We ran r2SCAN molecular dynamics on the recoil ejection of RuO from the surface of pristine Ru(0001) after an uptake of 1.3 O atoms nm⁻² (RuO with its shared ligands kicked outward normal to the surface, its Ru bonded to 9 surface Ru atoms and its O atoms making 2 bonds to surface Ru, Ru 1.09 Å under the uppermost atom, 0.76 nm², 0 K, one run at 10.3 eV recoil, fragment being the kicked atoms carrying any ligands that held on, minus any that split away) and found that its total on-site magnetic moment of the departing fragment's atoms at 14.13 fs is 0.00 Bohr magnetons, its total on-site magnetic moment of the departing fragment's atoms at 28.37 fs is 2.02 Bohr magnetons, its total on-site magnetic moment of the departing fragment's atoms at 44.06 fs is 2.71 Bohr magnetons, its total on-site magnetic moment of the departing fragment's atoms at 64.56 fs is 3.00 Bohr magnetons, its total on-site magnetic moment of the departing fragment's atoms at 88.56 fs is 3.02 Bohr magnetons and its total on-site magnetic moment of the departing fragment's atoms at 115.56 fs is 3.39 Bohr magnetons.
When ZrO2 + 3.12 at.% Zn (cation basis), orthorhombic Pbca, antipolar, with 1.56% of O sites empty to balance the dopant charge (Zr31ZnO63 SQS supercell, one configuration, matched to the polar phase's (001) plane at -2% biaxial strain, own lowest-energy orientation) is calculated with DFT (LDA) (remark: not checked against measurements), the short lattice constant of the pseudocubic cell is 4.913 Å, the intermediate-length cell edge in the pseudocubic setting is 5.101 Å and the largest of the three pseudocubic cell lengths is 5.212 Å.
When the Al interstitial in cubic CdTe is calculated with DD-RSH-CAM, the r_min(Al–Te), charge state q = +3 is 2.63 Å.
When the reaction ScCp3* + H* → ScCp2* + CpH* on Sc/Si-terminated ScSi(010) (axes c < a < b) is calculated with r2SCAN+rVV10//rev-vdW-DF2 (remark: the same calculation in rev-vdW-DF2 missed its lab check; an adsorbate's ring lies on the surface, and has nearly left its metal; the barrier may be far too high, as the path may not begin at the reactant's lowest pose; only an estimate, as no saddle converged), the transition-state energy relative to the separately adsorbed reactants is 1.01 eV.
We ran BEEF-vdW on rev-vdW-DF2 geometries on an ordered monolayer of the alkene C13H24 (Si-H* + R-CH=CH2 → Si-CH2CH2R*, R = undec-10-enyl) on H-capped Si(111) (every first-layer Si bearing a single H) (surface density 3.91 molecules per nm², 2 in each cell) (remark: not checked against measurements) and found that its energy change per molecule on reaction of the gas with the uncoated surface (negative if energy is released) is -1.86 eV.
We ran RPBE//r2SCAN+rVV10 on the reaction O-Ni(C5H5)* + N2H4 → O-Ni(NHNH2)* + CpH (co-reactant's ligand exchange; following O-H* + NiCp2 → O-Ni(C5H5)* + CpH; the grafted Ni is bonded to one O of the surface) on α-cristobalite SiO2(101) with single silanols (one OH per surface Si) at 4.9 per nm² (surface cell area 1.63 nm²) (remark: not checked against measurements) and found that its reactant adsorption energy (negative if bound) is -0.37 eV, its reaction energy from separated reactants to separated products is 0.73 eV, its reaction energy ΔE, separated reactants → adsorbed products (before desorption) is 1.25 eV and its energy required to desorb the gaseous product is -0.51 eV.
We ran r2SCAN+rVV10//rev-vdW-DF2 on the surface step BH3* + Cl* → BH2* + HCl* on an Rh(211) slab carrying 5.6 preadsorbed Cl atoms per nm² (1.07 nm² surface supercell) (remark: the same calculation in rev-vdW-DF2 missed its lab check on clean surfaces' barriers; the layer rearranges into a higher form than its reference, and a lower one may exist; the slab's lower magnetic state isn't used) and found that its transition-state energy relative to the separately adsorbed reactants is 1.03 eV and its reverse activation barrier from the separately adsorbed products is 0.82 eV.
When Zr on the Y site complexed with F on the O site in cubic O3Y2 (space group Ia-3) (charge -1, spin 1/2, on the Y site with 6 O at a mean 2.28 Å, about C1 symmetry, nucleus: F with 3 Y at 2.27 to 2.38 Å, part of the defect, 2.31 Å from the atom with the most spin) is calculated with DFT-HSE06 (remark: in a test radical the isotropic part was over 25% off the all-electron value), the ¹⁹F isotropic hfc constant is 10.9 MHz and the anisotropic ¹⁹F hyperfine constant b (A∥ = a + 2b) is 2.05 MHz.
When an O atom (bonded to 4 In; 3.48 Å from the defect) at an O vacancy holding two H (charge +2; as one H on metal and a hydroxyl; the missing O was bonded to 2 In and 2 Zn; nearest metals In at 2.1 Å, Zn at 2.1 Å, Zn at 2.4 Å, In at 2.8 Å and Zn at 3.0 Å) in In-Zn-O in the amorphous phase (In:Zn at. ratio 1:2) is calculated with HSE06 on r2SCAN geometries (remark: such values missed their lab check; a learned potential made the glass), the ¹⁷O C_Q is 2.06 MHz.
When the reaction Cu(hfac)2* → Cu(hfac)* + hfac* on Al-terminated θ-CuAl2(001) precovered with 21.9 Cu per nm² (1.83 nm² cell, hfac: hexafluoroacetylacetonate) is calculated with RPBE//rev-vdW-DF2 (remark: the surface itself rearranges; counts from the reactant's rearranged layer; the layer is metastable; only an estimate, as no saddle converged; it binds differently on the clean surface), the ΔE_TS relative to the clean surface (gas-phase reference for both) is 3.22 eV.
We ran DFT-r2SCAN on a Ga atom (bonded to 5 O at 1.84 to 2.02 Å) in In-Ga-O in the amorphous phase (In:Ga at. ratio 1:1) (pristine, quenched model 5) (remark: such values missed their lab check; a learned potential made the glass; the sign means little, as η is near 1) and found that its gallium-71 quadrupolar coupling C_Q is -8.9 MHz and its asymmetry parameter of the nuclear quadrupole interaction is 0.92.
When a Si atom (bonded to 3 H and N; one of 2 alike) of intact adsorbed trisilylamine on hydroxylated (-111) face of monoclinic-phase ZrO2 bearing 4.5 bridging OH groups per square nanometer (surface concentration Γ = 0.75 nm⁻²) is calculated with r2SCAN ΔSCF on r2SCAN+rVV10 geometries (remark: its lab check passed, but had no case like this), the binding energy E_b of the silicon 2p3/2 level with respect to the vacuum level of the surface without adsorbates (calibrated to one measured line) is 105.52 eV.
We ran HSE06 on r2SCAN geometries on an O atom (bonded to 1 In and 2 Ga at 1.82 to 2.10 Å) (the higher in coupling of 2 such) in amorphous InGaZnO_x (In/Ga/Zn molar ratio 1/4/1) (pristine, quenched model 4) (remark: such values missed their lab check; a learned potential made the glass) and found that its ¹⁷O C_Q is 6.38 MHz.
When an O atom (bonded to 2 In and 2 Ga; 3.85 Å from the defect) at an O vacancy holding two H (charge 0; as two H on metals; the missing O was bonded to 3 In and 1 Ga; nearest metals In at 2.1 Å, Ga at 2.2 Å, In at 2.4 Å, In at 2.4 Å and Ga at 3.7 Å) in amorphous InGaZnO_x (In/Ga/Zn molar ratio 3/2/1) is calculated with DFT-r2SCAN (remark: not checked against measurements; a learned potential made the glass; with the core hole its sign may differ), the initial-state contribution to the O 1s binding energy shift from the average over O atoms in the defect-free film is 0.26 eV and the initial-state contribution to the O 1s binding energy shift, referenced to the same atom with no defect present is 0.14 eV.
When a kink in the close-packed ledges of alternating A and B character on the (0001) surface plane of hexagonal Co (space group P6_3/mmc) (averaged over cobalt atoms having 6 neighbors within a 2.92 Å radius and over type A and type B step edges, from high-index (-1 3 -2 18) without reconstruction, 6.1 Å between kinks, terraces of width 7.7 Å) is calculated with DFT-PBEsol, the displacement u_⊥ from the bulk lattice site (normal to the vicinal plane, positive outwards) is -0.14 Å, the average change from bulk in the lengths of bonds to neighboring atoms is -2.8 %, the centre of the occupied d band (ε_d − E_F) is -2.02 eV and the on-site magnetic moment m is 1.87 Bohr magnetons.
When the reaction N-H* + SiH3(NiPr2) → N-SiH3* + HNiPr2 (first ligand exchange) on amorphous Si3N4 with 4.3 NH2 and 4.3 NH per nm² (1.16 nm² surface cell) is calculated with r2SCAN+rVV10 (remark: its edge-sharing tetrahedra may be unusually reactive; one patch of a glass that a learned potential made), the zero-point vibrational energy (ZPVE) correction to the energy of reaction, from separated reactants to separated products is 0.01 eV.